Computed values

1. AsPPd [No. 9]: DFT (r2SCAN) (remark: doubtful: it includes the strain energy of another functional's geometry) mixing energy relative to PdAs₂ and PdP₂ in the C2/c structure 19.37 meV/atom